DFT results

CsNaReH₉ (Pnma) by r²SCAN -> hole mass parallel to the c-axis 2.8 m₀, hole eff. mass (b direction) 3.4 m₀, hole effective mass along the a axis 5.7 m₀
MgIn₂CrF₆ (I4/mmm) by r²SCAN+U -> mh* (ab plane) 6.8 m₀
C₁₁H₈ClN₃O (P1̄) by r²SCAN+rVV10 -> mh* at 9° from [111] 3.0 m₀, mh* at 17° from [11̄0] 7.9 m₀, mh* at 8° from [101̄] 16 m₀
KHI (R3m) by r²SCAN+rVV10 -> mh* (ab plane) 2.1 m₀, hole mass parallel to the c-axis 2.7 m₀
CoMn₂O₆ (C2/m) by r²SCAN+U+rVV10 -> mh* at 17° from [101] 2.1 m₀, hole eff. mass (b direction) 4.2 m₀, mh* at 24° from [101̄] 7.0 m₀
LiTaSeS (P6₃mc) by r²SCAN -> mh* (ab plane) 0.62 m₀, hole mass parallel to the c-axis 0.61 m₀
C17H19IrOS (P-1) by r²SCAN+rVV10 -> hole effective mass at 8° from the a axis 9.5 m₀, hole effective mass mh* at 10° from the b* axis 18 m₀
NpI₃Br (Cmcm) by r²SCAN+rVV10 -> hole effective mass along the a axis 1.4 m₀, hole eff. mass (b direction) 2.7 m₀
K₂NaIrF₆ (I4/m) by r²SCAN -> mh* (ab plane) 13 m₀, hole mass parallel to the c-axis 14 m₀
SiTe (C2) by r²SCAN+rVV10 -> hole eff. mass (b direction) 0.17 m₀, mh* at 4° from [101̄] 1.0 m₀, mh* at 12° from [101] 2.0 m₀
FrRbTl2Cl8 (I-4) by r²SCAN+rVV10 -> mh* (ab plane) 13 m₀, hole mass parallel to the c-axis 30 m₀
NaMgTiCl6 (C2/c) by r²SCAN+U -> hole effective mass at 2° from the a axis 3.7 m₀, hole eff. mass (b direction) 17 m₀, mh at 2° to the (001) plane normal 25 m₀
LiAgPdF5 (C2/c) by r²SCAN -> m*h (∥ [101]) 0.92 m₀, hole eff. mass (b direction) 40 m₀
Tb7MnBr12 (R-3) by r²SCAN+rVV10 -> mh* (ab plane) 1.9 m₀, hole mass parallel to the c-axis 4.8 m₀
TlSrTbBr₆ (P3̄1c) by r²SCAN+rVV10 -> mh* (ab plane) 0.77 m₀, hole mass parallel to the c-axis 0.86 m₀
RbS₃ (P1̄) by r²SCAN+rVV10 -> mh* at 13° from [111] 1.2 m₀, mh* at 24° from [111̄] 6.1 m₀, mh* at 5° from [11̄1] 9.7 m₀
CaBi₂O₄ (C2/c) by r²SCAN -> hole band mass in a direction inclined at 9° to [001] 4.5 m₀, hole effective mass at 9° from the normal to the bc plane 8.3 m₀, hole eff. mass (b direction) 10 m₀
Ba₂Mn₂O₅ (Pbam) by r²SCAN+U -> hole effective mass along the a axis 2.1 m₀, hole mass parallel to the c-axis 4.2 m₀, hole eff. mass (b direction) 4.3 m₀
Fr₄CoO₄ (C2/m) by r²SCAN+U+rVV10 -> hole eff. mass (b direction) 9.2 m₀
ZnAl₂GeN₄ (I4̄2m) by r²SCAN -> mh* (ab plane) 1.1 m₀, hole mass parallel to the c-axis 1.6 m₀
K2MgO2 (Ibam) by r²SCAN -> hole eff. mass (b direction) 1.9 m₀, hole mass parallel to the c-axis 2.4 m₀, hole effective mass along the a axis 6.1 m₀
Rb2ZnBiH (P21/m) by r²SCAN+rVV10 -> hole eff. mass (b direction) 0.12 m₀, hole mass parallel to the c-axis 14 m₀, effective hole mass mh along the reciprocal axis a* 32 m₀
Ag₂SnGeBr₆ (R3) by r²SCAN+rVV10 -> mh* (ab plane) 0.99 m₀, hole mass parallel to the c-axis 0.73 m₀
Ca₂Ta₂O₇ (C2/m) by r²SCAN -> hole band mass in a direction inclined at 38° to [001] 1.4 m₀, hole effective mass at 38° from the normal to the bc plane 2.7 m₀, hole eff. mass (b direction) 5.9 m₀
LiPtH2F8 (P-1) by r²SCAN+rVV10 -> hole effective mass at 4° from the b axis 13 m₀, mh* at 11° from [101] 37 m₀
C7H14Cl2N4O2Zn (P-1) by r²SCAN+rVV10 -> hole effective mass at 15° from the normal to the bc plane 24 m₀, mh* at 12° from [011] 38 m₀, mh* at 23° from [011̄] 41 m₀
MnScCl₅ (C2/c) by r²SCAN+U+rVV10 -> hole effective mass at 14° from the normal to the bc plane 7.7 m₀, hole eff. mass (b direction) 13 m₀, hole band mass in a direction inclined at 14° to [001] 14 m₀
ZnB₉N (R3̄m) by r²SCAN -> mh* (ab plane) 0.91 m₀, hole mass parallel to the c-axis 0.29 m₀
NaCdAlCl6 (P312) by r²SCAN+rVV10 -> mh* (ab plane) 4.7 m₀, hole mass parallel to the c-axis 9.4 m₀
C₆H₁₀ClNO (C2/c) by r²SCAN+rVV10 -> hole eff. mass (b direction) 2.1 m₀, mh* at 4° from [101] 6.0 m₀
KNaReCl6 (P-31c) by r²SCAN+rVV10 -> mh* (ab plane) 7.2 m₀, hole mass parallel to the c-axis 16 m₀
Ni₃OF₅ (P1) by r²SCAN+U -> mh* at 8° from [11̄0] 2.9 m₀, mh at 14° to the (001) plane normal 13 m₀